{"formula": "Pd2Ni2AuIn5", "sg": "Pm", "case": "indium-site magnesium (Mg_In) (next to 1 Au, 5 In, 3 Ni and 2 Pd), with 10% magnesium", "xc": "PBE", "N(E) within ~0.4 eV of EF [states/eV per atom]": 0.444}